First-principles data

## tetragonal Ta5VPt2 in P-4m2, #115, Pd_{Pt}, 1 in 8
r2SCAN results
substitution energy E_sub: 1.22 eV

## monoclinic Al5Sb3Te3 in Pm, #6, P_{Te} (2-fold site), 1 in 9
vdW-DF2 results
remark: doubtful: it includes the strain energy of another functional's geometry
substitution energy E_sub: 0.93 eV